Simulation summary

DFT (r2SCAN) gives Ni₈Be₃AlSi₄ (123̄2) (space group #146) (ISPIN = 1) a surface energy σ of 2.1 J/m^2.